Computed values

SevenNet-l3i5 (machine-learned potential) predicts that AuCo₂Sn (P-6m2) has an elastic stiffness constant C44 of 46.03 GPa and a Voigt-Reuss-Hill Poisson ratio ν_VRH of 0.403.
PET-OMat-S (machine-learned potential) predicts that ordered NiGe₀.₂₅Si₀.₇₅ (R3) has an elastic stiffness constant C44 of 25.09 GPa, a Voigt-Reuss-Hill Poisson ratio ν_VRH of 0.400, a polycrystalline longitudinal sound velocity of 5.532 km/s, a shear sound speed (polycrystalline) of 2.257 km/s and an elastic Debye temperature θD of 333.4 K.
PET-OMat-S (machine-learned potential) predicts that Sr2ZrMnO6 (P4/mmm) (remark: not the ground state) has an elastic stiffness constant C44 of 83.55 GPa.
PET-OMat-S (machine-learned potential) predicts that CoGa2 (P4/mmm) has an elastic stiffness constant C44 of 48.93 GPa, a Voigt-Reuss-Hill Poisson ratio ν_VRH of 0.296, a polycrystalline longitudinal sound velocity of 4.930 km/s, a shear sound speed (polycrystalline) of 2.652 km/s and an elastic Debye temperature θD of 360.3 K.